| Crystal | Symmetry | Theory | Heat of formation [eV per atom] |
|---|---|---|---|
| Au₄Al | Cmmm | GAM | -0.02 |